Computed values

Crystal	Space group	System	Theory	Remark	Result
[NbO(O2)(OH)(H2O)3](aq) + H2O2(aq) = [Nb(O2)2(OH)(H2O)3](aq) + H2O	-	ligand, in any protonation state: peroxide	r2SCAN-D4/SMD//B3LYP-D4 with 12 explicit outer waters	not checked against measurements, and ωB97M-V/SMD's mean absolute error on binding constants is 1.8 log units	logarithm of the equilibrium constant (log_10 K) at 25 °C 6.3
gas-phase dissociative ionization e⁻ + BCl2(NMe3) → BCl(NMe3) + Cl⁺ + 2 e⁻	-	-	CCSD(T)//ωB97X-D3(BJ)	not checked against measurements	thermodynamic energy threshold E_thr at 0 K 17.17 eV
CH2CH(a) → C2H2(a) + H(a) on the Mo(110) facet	-	-	RPBE//rev-vdW-DF2	the saddle is mainly another motion than the bond's breaking	ETS − EIS, with the adsorbed reactant as initial state 0.05 eV
amorphous indium gallium oxide (3:1 In:Ga) with one O replaced by N	-	at an O site originally bonded to Ga at 1.89 Å, Ga at 1.98 Å, In at 2.15 Å, In at 2.45 Å	HSE06	a learned potential made the glass; not checked against measurements, and a related check on crystals missed; one site in one model	(+1/-1) defect level above the top of the valence band 1.95 eV
atomic S on the Si-terminated CoSi2(111) surface	-	2.0 S atoms/nm², most stable site	RPBE on rescaled rev-vdW-DF2 geometries	the same calculation in rev-vdW-DF2 missed its lab check on pure metals; the thin clean slab is slightly more stable with its upper planes slid	energy change on adsorbing one sulfur atom from gaseous H2S, leaving H2 in the gas phase (negative if energy is released) -0.69 eV
Ru(C6H6)(C4H6)(g) dissociating to Ru(C4H6)(g) and C6H6(g)	-	ligand: butadiene	PBE0-D3(BJ)//ωB97X-D3(BJ)	not checked against measurements	bond cleavage energy at 0 K 2.99 eV
gas-phase oxidative addition of CH3CH2I to Rh(CH2CHCH2)(CO) to form Rh(CH2CHCH2)(C2H5)I(CO)	-	-	PW6B95-D3(BJ)//ωB97X-D3(BJ)	the same calculation in ωB97M-V missed its lab check on transition metals' reaction enthalpies	H(products) − H(reactants) at 298 K -130.6 kJ/mol
Ir	Fm-3m, No. 225	P–vacancy complex, P next to 12 Ir	r²SCAN	rough, from a coarse k-mesh	defect relaxation volume 0.3 Å3
amorphous InGaZnO4 cooled from the melt at 270 K/ps	-	O atom (bonded to 1 In, 1 Ga and 2 Zn; 3.45 Å from the defect) at an O vacancy holding one H (charge -1; as H on metal; the missing O was bonded to 1 In, 1 Ga and 2 Zn; nearest metals Zn at 1.7 Å, Zn at 1.8 Å, Ga at 1.8 Å, In at 2.6 Å and Zn at 3.3 Å)	LAK on r2SCAN geometries	such values missed their lab check; a learned potential made the glass; it may ionize in a larger cell; metals trap two of the electrons, and in HSE06 such forms are almost never as stable as charge +1; the sign means little, as η is near 1	¹⁷O NMR quadrupolar coupling parameter C_Q -2.84 MHz
O-vacancy defect near the interface between SiO2 and GaN(1-100)	-	0.7 Å into the amorphous SiO2 from interface 2, at a site bonded to 1 Ga + 1 Si	HSE06	one site in one model; a metastable level; not converged with the cell's size; this method missed its lab check; includes rebonding	position of the vertical +1 → 0 level above the top of the valence band of GaN 3.48 eV; reorganisation energy released in charge state 0 after vertical charge transition from +1 2.42 eV; position of the vertical 0 → +1 level above the top of the valence band of GaN 0.03 eV; reorganisation energy released in charge state +1 after vertical charge transition from 0 1.03 eV; mass-weighted atomic displacement on charge capture or emission, ΔQ (+1/0) 11.9 amu^½ Å
W(110) with a terrace F coverage of 0.9 nm⁻²	-	etch step *WF + *F → WF2(g) (the W is an adatom, and takes F from the terrace), 1.13 nm² cell	rev-vdW-DF2//r2SCAN+rVV10	not checked against measurements; its electronic state is in doubt	overall barrier including desorption (largest rise from any state to a later one) 6.21 eV
bare, unpassivated (100) TiN	-	Si atom (bonded to H and 3 N, and to N of the surface) of intact adsorbed SiH(NMe2)3, coverage 0.86 per nm²	r2SCAN on r2SCAN+rVV10 geometries	the hole is probably overscreened in this small cell	Bader atomic charge q(Si) in the core-hole final state, hole charge counted 2.50 e; increase in the adsorbate's Bader electron population with the core hole (an overestimate of the charge transfer) 0.77
the reaction RhF6* + SiI3* → RhF5* + SiFI3* on Si-terminated MnP-type RhSi(011) (axes b < a < c)	-	-	harmonic transition-state theory on optB88-vdW//rev-vdW-DF2	the same calculation in rev-vdW-DF2 missed its lab check on barriers; only an estimate, as no saddle converged; a reactant or product has no intact minimum; further bonds break past the saddle	log10(k_rev/s⁻¹) at 300 °C, per site at unit coverages -1.9
GaN	-	vacancy–H defect pair (V(Ga)–H(i)), charge -2, Cs symmetry, local vibrational mode: the highest of 4, mainly a stretch of N-H	r²SCAN	-	deuterium isotopic shift Δν in the harmonic approximation (D substituted for the defect H) -871.7 1/cm; ν(H)/ν(D) (harmonic, H → D at the defect) 1.368; harmonic ¹⁴N → ¹⁵N isotope shift for an N atom 1.03 Å from the defect H atom -7.1 1/cm
freestanding ZrO2 membrane with (111) faces and 5 cation layers, derived from the polar oIII polymorph (Pca2_1)	-	polar axis c, 1×2 cell, with 1 × (OH⁻ added on the positive face and H⁺ added on the negative face) per 92 Å² cell	r2SCAN+rVV10	not checked against measurements; sensitive to the arrangement of H; the k-mesh can miss a band edge	ionization potential of the positively poled surface 5.95 eV; ionisation potential at the negatively polarised face 6.69 eV; E_vac − E_CBM at the positive polar face 2.45 eV; χ (P⁻ surface) 3.19 eV; computed Eg (counting any surface states) 3.50 eV
pristine Pt(111)	-	reaction MoCp2H2 → MoH(C5H5)2* + H* (MoCp2H2 = bis(cyclopentadienyl)dihydridomolybdenum), 1.07 nm² cell	r2SCAN+rVV10	its electronic state is in doubt	transition-state Bader charge of the reacting Pt atom -0.19 e; transition-state Bader charge of the reacting Mo atom 1.38 e; transition-state Bader charge of the reacting H atom 0.00 e
generalized stacking fault at half of the 1/6[11-2] displacement on (111) in a random fcc Ag0.833Zn0.167 alloy	-	without segregation	PBEsol on r2SCAN geometries	not checked against measurements	gamma-surface energy (GSFE) 97.8 mJ/m²
gallium zinc oxide (amorphous, 5 Ga per 1 Zn)	-	12 Zn atoms, defect-free, quenched sample 2	r²SCAN	not checked against measurements; a learned potential made the glass	width (standard deviation) of the distribution of initial-state 1s shifts over zinc atoms 0.24 eV; most negative initial-state Zn 1s XPS chemical shift from the mean binding energy -0.45 eV; most positive initial-state Zn 1s chemical shift from the average binding energy of these zinc atoms 0.39 eV
bixbyite In2O3	Ia-3	Sc on In's site, on the 24d site with 6 O neighbours at a mean 2.19 Å	HSE06	this charge state isn't settled	Sc–O nearest-neighbour bond length for charge +2 2.07 angstrom; displacement of Sc from the lattice site in charge state +2 0.22 angstrom
reconstructed fluorinated rutile TiO2(110) surface with terminal and bridging F, after adsorption of 5.2 HF/nm²	-	1.15 nm² cell	RPBE//r2SCAN+rVV10	a rebuilt layer, which a real surface needn't reach; sensitive to the slab's thickness	surface-modification-induced change in vacuum level relative to the electrostatic potential at the slab center -0.04 eV
the reaction CH2C(CH2)NH* → CH2C(CH2)N* + H* on Ni-terminated δ-Ni2Si(100) (axes b < a < c)	-	-	harmonic transition-state theory on RPBE//rev-vdW-DF2	-	log10(kf/s⁻¹) at 200 °C 0.8; log10(kf/s⁻¹) at 300 °C 2.9; log10(kf/s⁻¹) at 400 °C 4.4; log10(k_rev/s⁻¹) at 300 °C, per site at unit coverages 4.6
fourth transition state in the aqueous cleavage of the Si-N bond of Si(NH2)(OH)2-NH2 (a cluster model of silicon nitride) by HF with H3O⁺	-	3 further explicit waters, etchant at 1 mol/L, its parts already together, associative path; at this point: Si-O breaks	ωB97M-V/SMD//B3LYP-D4	-	Wiberg bond index (WBI) for the Si-N bond to the departing group 0.47; intrinsic atomic orbital (IAO) charge on the Si center 1.91 e; charge of the departing N atom in the intrinsic atomic orbital basis -0.76 e
Rh2CaB2	Fddd, No. 70	r2SCAN structure, axes a < b < c	PBEsol	-	areal ballistic conductance for transport normal to the (001) plane 0.129 ×10¹⁵ S/m²; areal ballistic conductance for transport normal to the (100) plane 0.201 ×10¹⁵ S/m²; areal ballistic conductance for transport normal to the (010) plane 0.211 ×10¹⁵ S/m²; areal ballistic conductance for transport normal to the (110) plane 0.206 ×10¹⁵ S/m²; areal ballistic conductance for transport normal to the (101) plane 0.202 ×10¹⁵ S/m²; areal ballistic conductance for transport normal to the (011) plane 0.191 ×10¹⁵ S/m²
gas-phase reaction WO2F2 + H2 → WO2HF + HF	-	-	transition-state theory on ωB97M(2)//PBE0-D3(BJ)	not checked against measurements	log10 k_eff (s⁻¹) per molecule at 100 Pa co-reactant pressure and 200 °C -11.0; log10 k_eff (s⁻¹) per molecule at 100 Pa co-reactant pressure and 300 °C -8.4; log10 k_eff (s⁻¹) per molecule at 100 Pa co-reactant pressure and 400 °C -6.6
polar orthorhombic (Pca21) HfO2 with Y on 6.25% of the cation sites, Ti on 3.12% of the cation sites and compensating vacancies on 1.56% of the O sites	-	stress-free, one quasi-random Hf29Y2TiO63 cell	r2SCAN+rVV10	not checked against measurements	computed Eg (counting any defect levels) 3.05 eV
tetragonal P42/nmc phase of ZrO2 with Al (3.12% of cation sites) and Y (3.12% of cation sites), charge-balanced by vacancies on 1.56% of the O sublattice	-	stress-free, one quasi-random Zr30AlYO63 cell	HSE06	not checked against measurements	average high-frequency dielectric constant ε∞ 4.64
isolated neutral F–I diatomic system	-	lowest electronic state found, relative to the separate atoms	scalar-relativistic CCSD(T)	not checked against measurements	interatomic potential at 0.2 Å 8668.3 eV; interatomic potential at 0.25 Å 5339.2 eV; interatomic potential at 0.3 Å 3527.5 eV; interatomic potential at 0.35 Å 2459.5 eV; interatomic potential at 0.4 Å 1762.7 eV; interatomic potential at 0.45 Å 1276.7 eV
fluorinated α-Al2O3(0001), with 15.3 bridging F per nm²	-	etch step *AlF3 + HF(g) → *AlF3-F + H (on 1 O) (HF splitting its H-F bond), 1.37 nm² cell	RPBE//r2SCAN+rVV10	not checked against measurements; a lower path may exist; a surface atom is also pulled from its site; the reacting atom has left the lattice	backward activation energy Ea,b 4.09 eV
reaction Ni(tmeda)* → Ni* + tmeda* on Ni/Si-terminated NiSi(111)	-	tmeda: tetramethylethylenediamine	r2SCAN+rVV10//rev-vdW-DF2	this method puts whole depositions too far uphill	reaction energy for separately adsorbed reactants and products 0.54 eV
4H-SiC(0001) with bilayer-height steps and H termination away from the reaction site	-	reaction SiH2(g) → SiH2* (addition to dangling bonds; the Si atom bridges the two sites) at two neighbouring atoms of a step's edge (bare C and bare C), 2.62 nm² cell	r2SCAN+rVV10	not checked against measurements; a structure isn't fully relaxed; one of the step's bonds has already formed	adsorption energy prior to reaction, negative for binding -3.73 eV
Cl on an outer site of N in free-standing monolayer MoSi2N4	-	-	r2SCAN+rVV10 with spin–orbit coupling	such values missed their lab check	(0/-1) defect level above the top of the valence band 1.43 eV; (0/-1) defect level below the bottom of the conduction band 0.47 eV; (0/-1) charge transition level relative to the vacuum level -4.04 eV
HNMe2 adsorbed on hydroxylated bixbyite Y2O3(111), with 3.1 bridging OH per nm²	-	coverage 0.52 per nm², intact	RPBE-D3//r2SCAN+rVV10	not checked against measurements	adsorption energy (negative if bound) -1.02 eV